1. amorphous InGaZnO4, O atom (neighbours Ga at 1.85 Å (which has 4 O), Ga at 1.89 Å (4 O), Zn at 1.93 Å (4 O)), defect-free, quenched sample 5: HSE06 ΔSCF on r²SCAN geometries (remark: not checked against measurements; a learned potential made the glass) O 1s binding energy relative to the average for oxygen in the defect-free film 0.70 eV